Calculated properties

* Ca₂Ni₃AlSi₄ (space group P4̄m2): r2SCAN meta-GGA plasma energy ħω_p 4.93 eV, square root of the mean-square Fermi velocity 6.08 ×10⁵ m/s, ρ0 × λ 12.6 ×10⁻¹⁶ Ω m², minimum unscreened plasma frequency 3.67 eV, largest principal value of ωp 5.46 eV, ρλ along the most favorable axis 10.5 ×10⁻¹⁶ Ω m²
* C₂₆H₂₄N₂O₆ (space group P1̄): r2SCAN+rVV10 shear modulus μ 4.0 GPa, Young's modulus E 10.9 GPa, Poisson ratio (ν) 0.37, mass density 1.47 g cm⁻³, modulus of hydrostatic compression 13.4 GPa, universal anisotropy index (5G_V/GR + KV/KR − 6) 5.5
* Ca₂CoRh₄B₄ (space group Fmmm): r2SCAN meta-GGA unscreened Drude plasma frequency ħω_p 3.33 eV, lowest of the three principal unscreened plasma energies 2.35 eV, lowest-energy plasmon 13.62 eV, solar absorptance of an opaque sample 48 %, fraction of daylight transmitted by a 10-nm-thick film 24 %, energy width ΔE of the hyperbolic window 0.10 eV
* V₂Pt₉In (space group P4/mmm): r2SCAN meta-GGA mean Bader charge on vanadium atoms 1.44 e, mean Bader charge on platinum atoms -0.44 e, mean Bader charge on indium atoms 1.09 e